Simulation summary

RPBE//r2SCAN+rVV10 run on aminated monoclinic HfO2(001), with 3.8 bridging NH2 and 3.8 bridging OH per nm², reaction N-H* + ZnEt2 → N-ZnEt* + C2H6 (first ligand exchange), in-plane supercell area of 1.06 nm² (remark: r2SCAN+rVV10 missed its lab check on barriers) finished: forward barrier from the adsorbed state = 1.27 eV, saddle-point energy relative to the reactant asymptote = 1.86 eV, backward activation energy from the adsorbed product complex = 1.90 eV, overall Ea (max. rise from any state to a later state, incl. desorption) = 1.86 eV